NiSi3 on amorphous HfSiO4 / r²SCAN (remark: a learned potential made the glass; this method failed a lab check: effective work function on HfO₂) / effective work function 4.31 eV
Ir₃Sr/HfO₂ stack / r²SCAN (remark: a learned potential made the glass; this method failed a lab check: effective work function on HfO₂) / effective work function 3.59 eV
CdMg/HfO₂ stack / r²SCAN (remark: a learned potential made the glass; this method failed a lab check: effective work function on HfO₂) / effective work function 3.26 eV
SnSr/HfO₂ stack / r²SCAN (remark: a learned potential made the glass; this method failed a lab check: effective work function on HfO₂) / effective work function 3.23 eV
Mn₃Cd/SiO₂ stack / r²SCAN (remark: a learned potential made the glass) / effective work function 3.84 eV / work function of the parted electrode 3.94 eV / unrelaxed work of separation 0.428 J/m²
Ru3Os on amorphous Al2O3 / r²SCAN (remark: a learned potential made the glass; this method failed a lab check: effective work function on HfO₂) / effective work function 4.54 eV
NbV/Al₂O₃ stack / r²SCAN (remark: a learned potential made the glass; this method failed a lab check: effective work function on HfO₂) / effective work function 3.72 eV
Al3Ga on amorphous HfSiO4 / r²SCAN (remark: a learned potential made the glass; this method failed a lab check: effective work function on HfO₂) / effective work function 4.02 eV
Hf3Ba on amorphous ZrO2 / r²SCAN (remark: a learned potential made the glass; this method failed a lab check: effective work function on HfO₂) / effective work function 3.57 eV
Pt₃Be/SiO₂ stack / r²SCAN (remark: a learned potential made the glass) / effective work function 5.00 eV / work function of the parted electrode 5.27 eV / unrelaxed work of separation 0.544 J/m²
PtSr/HfO₂ stack / r²SCAN (remark: a learned potential made the glass; this method failed a lab check: effective work function on HfO₂) / effective work function 3.44 eV
AlSi/ZrO₂ stack / r²SCAN (remark: a learned potential made the glass; this method failed a lab check: effective work function on HfO₂) / effective work function 3.67 eV
Co3Sc on amorphous ZrO2 / r²SCAN (remark: a learned potential made the glass; this method failed a lab check: effective work function on HfO₂) / effective work function 3.79 eV
Tl₃Hf/Al₂O₃ stack / r²SCAN (remark: a learned potential made the glass; this method failed a lab check: effective work function on HfO₂) / effective work function 4.05 eV
Ir3Hf on amorphous ZrO2 / r²SCAN (remark: a learned potential made the glass; this method failed a lab check: effective work function on HfO₂) / effective work function 4.44 eV
ReSi₃/Al₂O₃ stack / r²SCAN (remark: a learned potential made the glass; this method failed a lab check: effective work function on HfO₂) / effective work function 4.19 eV
AlTa/HfO₂ stack / r²SCAN (remark: a learned potential made the glass; this method failed a lab check: effective work function on HfO₂) / effective work function 3.54 eV
Ta3Si on amorphous Al2O3 / r²SCAN (remark: a learned potential made the glass; this method failed a lab check: effective work function on HfO₂) / effective work function 3.91 eV
Zr3Al on amorphous Al2O3 / r²SCAN (remark: a learned potential made the glass; this method failed a lab check: effective work function on HfO₂) / effective work function 3.62 eV
Nb₃W/ZrO₂ stack / r²SCAN (remark: a learned potential made the glass; this method failed a lab check: effective work function on HfO₂) / effective work function 3.94 eV
Ta₃Ni/ZrO₂ stack / r²SCAN (remark: a learned potential made the glass; this method failed a lab check: effective work function on HfO₂) / effective work function 3.91 eV
TlV/HfO₂ stack / r²SCAN (remark: a learned potential made the glass; this method failed a lab check: effective work function on HfO₂) / effective work function 3.92 eV
Co₃Ir/Al₂O₃ stack / r²SCAN (remark: a learned potential made the glass; this method failed a lab check: effective work function on HfO₂) / effective work function 4.76 eV
MgPt/HfO₂ stack / r²SCAN (remark: a learned potential made the glass; this method failed a lab check: effective work function on HfO₂) / effective work function 3.79 eV
Hf₃Sb/Al₂O₃ stack / r²SCAN (remark: a learned potential made the glass; this method failed a lab check: effective work function on HfO₂) / effective work function 3.74 eV
BaIr/HfO₂ stack / r²SCAN (remark: a learned potential made the glass; this method failed a lab check: effective work function on HfO₂) / effective work function 3.29 eV
LuTa on amorphous Al2O3 / r²SCAN (remark: a learned potential made the glass; this method failed a lab check: effective work function on HfO₂) / effective work function 3.56 eV
Zr3Ti on amorphous SiO2 / r²SCAN (remark: a learned potential made the glass) / effective work function 3.54 eV / work function of the parted electrode 3.41 eV / unrelaxed work of separation 2.91 J/m²
Bi/Al₂O₃ stack / r²SCAN (remark: a learned potential made the glass; this method failed a lab check: effective work function on HfO₂) / effective work function 4.32 eV
Ru3W on amorphous HfO2 / r²SCAN (remark: a learned potential made the glass; this method failed a lab check: effective work function on HfO₂) / effective work function 4.33 eV
Be₃Tl/Al₂O₃ stack / r²SCAN (remark: a learned potential made the glass; this method failed a lab check: effective work function on HfO₂) / effective work function 3.65 eV
Ir₃Ni/Al₂O₃ stack / r²SCAN (remark: a learned potential made the glass; this method failed a lab check: effective work function on HfO₂) / effective work function 4.93 eV